{"compound": "TaIr2 intermetallic", "space_group": "Cmcm", "method": "PET-OMat-S (machine-learned potential)", "remark": "without LO-TO splitting", "maximum zone-center phonon frequency (no LO-TO splitting) [1/cm]": 155}
{"compound": "sodium niobium oxide NaNbO3", "space_group": "P4mm", "method": "HSE", "remark": "without LO-TO splitting", "maximum zone-center phonon frequency (no LO-TO splitting) [1/cm]": 690}